First-principles data

* CsHF [C2/m], under uniaxial strain of +1.5% in the [100] direction: r2SCAN lowest zone-centre optic mode frequency (negative when imaginary) 33.65 cm-1, average high-frequency dielectric constant 2.049, mean long-wavelength refractive index 1.431
* TaNb2MoCo2 [Fmm2]: SevenNet-l3i5 (machine-learned potential) Voigt–Reuss–Hill shear modulus 37.05 GPa, E_VRH 105.3 GPa, ν (Hill average) 0.421, longitudinal wave velocity of the polycrystalline aggregate 5.079 km s⁻¹, S-wave velocity of the polycrystalline material 1.876 km s⁻¹, Debye temperature ΘD from the average sound velocity 255.6 K
* Sc2ZrZn [P4mm]: PBEsol volume 21 A^3/atom
* wurtzite BeO [P63mc], -2.25% uniaxial strain along [0001]: r2SCAN (remark: without LO-TO splitting) highest optical phonon frequency at Γ 898 cm-1 [measured: unstrained BeO (bromellite, P63mc): highest zone-centre phonon 1097 cm⁻¹ (Raman)]
* Ti4Bi2Sb5As [Amm2], -2.4% equibiaxial strain in (010): PBEsol lowest zone-centre optic mode frequency (negative when imaginary) 64.69 cm-1
* GaAlBN3 [Imm2]: PBEsol bulk modulus K 238 GPa
* ZrTa2Si2 [P4/mbm]: PBEsol (remark: without LO-TO splitting) highest optical phonon frequency at Γ 459 cm-1
* InGaO3 [Pcca], using the BiGaO3 cell parameters: r²SCAN+D3(BJ)-ATM theoretical band gap 1.3 eV [measured: unstrained InGaO3 (β-Ga2O3 type, C2/m): band gap 3.3 eV (approximate)]
* Cs2AgCl7 [I4/mmm]: PBEsol effective mass of electrons 0.42 m_0
* CdB2O4 (cadmium metaborate) [Cccm], uniaxially strained by +1.6% along [100], zero transverse strain: r2SCAN lowest zone-centre optic mode frequency (negative when imaginary) 45.77 cm-1, average high-frequency dielectric constant 3.262, mean long-wavelength refractive index 1.806
* TiGaB [P-6m2], +1% equibiaxial strain in (0001): optB88-vdW electronic DOS in a window of about ±0.2 eV centered on the Fermi energy 0.182 states/eV per atom, mean magnitude of the group velocity on the Fermi surface 2.977 10⁵ m/s, strain energy 3.132 meV per atom, average in-plane stress (tensile positive) 4.026 GPa
* TaNb [P21/m]: TPSS ΔEf 0.0 eV atom⁻¹